Formula, System, Functional, Remark, Arrhenius activation energy of the reaction from the adsorbed state (250 °C) [eV], Log10 of the rate constant of the reaction from the adsorbed state in s⁻¹ (250 °C), Log10 of the reverse rate constant in s⁻¹ (250 °C), Log10 of the reaction probability per collision (250 °C)
amorphous SiO2 surface with an OH density of 4.1 nm⁻², "reaction Ru(chd)(CO)3 → Ru(chd)(CO)2* + CO (Ru(chd)(CO)3 = tricarbonyl(1,3-cyclohexadiene)ruthenium) at a full inhibitor layer of trimethoxy(propyl)silane (bound by Si(nPr)(OMe)3 + H* → SiC5H13O2* + CH4O; 2.8 per nm²), less one molecule per cell,, 1.45 nm² cell, gas at 10 Pa", transition-state theory on ωB97M-V//r²SCAN+rVV10, not checked against measurements; an unconfirmed saddle; one patch of a glass that a learned potential made; the slab has a lower form; with estimated vibrations, 1.43, -1.2, 9.3, -13.0